Computed values

the gas-phase abstraction step [Ru(cymene)(chd)] + OH → [Ru(cyclo[C(CH(CH2)(CH3))CHCHC(CH3)CHCH])(chd)] + H2O (chd: 1,3-cyclohexadiene, cymene: p-cymene) was studied in transition-state theory with Eckart tunneling on r2SCAN-D4//ωB97X-D3(BJ) (remark: not checked against measurements), where its log10 rate constant (cm3 molecule-1 s-1, 100 °C, high-P limit) equals -9.7, its log10 rate constant (cm3 molecule-1 s-1, 200 °C, high-P limit) equals -10.3, its log10 rate constant (cm3 molecule-1 s-1, 300 °C, high-P limit) equals -10.7 and its log10 rate constant (cm3 molecule-1 s-1, 400 °C, high-P limit) equals -11.0.
the exchange reaction MoF5(g) + SiH2I2(g) → MoF4I(g) + SiH2FI(g) was studied in transition-state theory with Eckart tunneling on PBE0-D3(BJ)//ωB97X-D3(BJ) (remark: not checked against measurements), where its log10 rate constant (cm3 molecule-1 s-1, 100 °C, high-P limit) equals -17.6, its log10 rate constant (cm3 molecule-1 s-1, 200 °C, high-P limit) equals -17.2, its log10 rate constant (cm3 molecule-1 s-1, 300 °C, high-P limit) equals -16.8 and its log10 rate constant (cm3 molecule-1 s-1, 400 °C, high-P limit) equals -16.6.